alpha-Al2O3 (space group R-3c), Mg on Al's site next to Zn on Al's site, charge -1, spin 1/2, about C1 symmetry / r2SCAN on HSE06 geometries (remark: HSE06, which gave the structure, may spread the hole too far) / net unpaired spin on all aluminum atoms combined: -0.01 electrons / net unpaired spin on all magnesium atoms combined: 0.00 electrons / net unpaired spin on all oxygen atoms combined: 0.89 electrons / net unpaired spin on all zinc atoms combined: 0.12 electrons